Pt3ZrTeSe7 [P3m1, No. 156]
functional: HSE06+D3(BJ)
density of states within about 0.4 eV of the Fermi energy: 0.119 states/eV per atom

Ta2W3Mo2 [C2/m, No. 12], neutral Ta_W defect (14-fold site), 28 atoms per supercell
functional: DFT-HSE06
density of states within about 0.4 eV of the Fermi energy: 0.448 states/eV per atom

CuZnCr4S8 [I-4m2, No. 119], neutral Cu_Cr defect, 28 atoms per supercell
functional: LDA (VWN)
density of states within about 0.4 eV of the Fermi energy: 0.459 states/eV per atom
DOS spin polarization near EF: 63.11 %
total magnetization of the cell: 17.16 Bohr magnetons
highest spin magnetic moment among all atomic sites: 2.542 Bohr magnetons

TiPtTe4 [P-3m1, No. 164]
functional: rVV10
density of states within about 0.4 eV of the Fermi energy: 0.581 states/eV per atom

UNi4Zn [F-43m, No. 216]
functional: LDA+SOC
density of states within about 0.4 eV of the Fermi energy: 1.285 states/eV per atom

Sc3Ir2CoSn3 [P-62m, No. 189]
functional: DFT-PBEsol
density of states within about 0.4 eV of the Fermi energy: 0.598 states/eV per atom
DOS spin polarization near EF: -4.22 %
highest spin magnetic moment among all atomic sites: 0.156 Bohr magnetons

Mo3VS4Te4 [Pm, No. 6], Cl_Te defect (site 3 of 4), 1 out of 8
functional: WC
density of states within about 0.4 eV of the Fermi energy: 0.481 states/eV per atom

Ta2W2Ru [I4/mmm]
functional: DFT-r2SCAN
density of states within about 0.4 eV of the Fermi energy: 0.672 states/eV per atom

BaMgAg [I4/mmm]
functional: DFT-PBEsol
density of states within about 0.4 eV of the Fermi energy: 0.786 states/eV per atom

Nb16CuRh15 [I4/mmm, No. 139]
functional: DFT-r2SCAN
density of states within about 0.4 eV of the Fermi energy: 0.824 states/eV per atom

Mg2LaSi2 [I4/mmm, No. 139]
functional: LAK
density of states within about 0.4 eV of the Fermi energy: 0.396 states/eV per atom

Ca2Cu4Zn3Al [P-4m2, No. 115], Pb_Al defect, 1 out of 4
functional: DFT-HSE06
remark: doubtful: the cells may differ in a second way, such as a distortion that only some of them made, so their differences needn't come from the stated change
density of states within about 0.4 eV of the Fermi energy: 0.371 states/eV per atom

PtPd2Ni5Ge8 [Pm, No. 6], Ru_Pd defect (next to 6 Ge, 2 Ni and 2 Pt), 1 out of 4
functional: DFT-r2SCAN
density of states within about 0.4 eV of the Fermi energy: 0.299 states/eV per atom

CrB-type MnB, Lu_Mn defect, 12.5% Lu doping
functional: DFT-r2SCAN
density of states within about 0.4 eV of the Fermi energy: 0.410 states/eV per atom
DOS spin polarization near EF: 3.88 %
total magnetization of the cell: 14.71 Bohr magnetons
highest spin magnetic moment among all atomic sites: 2.480 Bohr magnetons

YRh2Sn [I4/mmm, No. 139], Ga_Sn defect, 1 out of 8
functional: OFR2
density of states within about 0.4 eV of the Fermi energy: 0.423 states/eV per atom

In2Al4N3P3 [P1, No. 1], neutral In_Al defect (site 1 of 4), 24 atoms per supercell
functional: DFT-PBEsol
density of states within about 0.4 eV of the Fermi energy: 0.144 states/eV per atom

CuGe3As4 [Pmn21, No. 31]
functional: DFT-PBEsol
density of states within about 0.4 eV of the Fermi energy: 0.308 states/eV per atom

Ir3CoSi2 [Pmc21], neutral Co-on-Ir antisite (next to 8 Ir and 5 Si), 24-atom cell
functional: DFT-r2SCAN
density of states within about 0.4 eV of the Fermi energy: 0.504 states/eV per atom
DOS spin polarization near EF: -11.90 %
total magnetization of the cell: 7.766 Bohr magnetons
highest spin magnetic moment among all atomic sites: 1.640 Bohr magnetons

Cs2VBr6 [Fm-3m, No. 225]
functional: DFT-PBEsol
density of states within about 0.4 eV of the Fermi energy: 0.451 states/eV per atom
DOS spin polarization near EF: 98.55 %
highest spin magnetic moment among all atomic sites: 1.052 Bohr magnetons

Hf3CoSi3 [C2/m, No. 12], Sb_Si defect (next to 3 Co, 5 Hf and 1 Si), 5.56% Sb doping
functional: DFT-HSE06
remark: doubtful: the average over energy may be far from the value at the Fermi level itself, and can even change the other way
density of states within about 0.4 eV of the Fermi energy: 0.367 states/eV per atom

Ag2CuSiS4 [I-4, No. 82], In_Si defect, 1 out of 4
functional: DFT-PBEsol
density of states within about 0.4 eV of the Fermi energy: 0.563 states/eV per atom

Ti3PtC2 [P63/mmc, No. 194], B_C defect, 1 out of 16
functional: DFT-HSE06
density of states within about 0.4 eV of the Fermi energy: 0.391 states/eV per atom

CeNiAl4 [Cmcm]
functional: DFT-r2SCAN
remark: doubtful: the average over energy may be far from the value at the Fermi level itself, and can even change the other way
density of states within about 0.4 eV of the Fermi energy: 1.252 states/eV per atom

Ni6PtGe4 [P3m1, No. 156]
functional: DFT-HSE06
density of states within about 0.4 eV of the Fermi energy: 0.335 states/eV per atom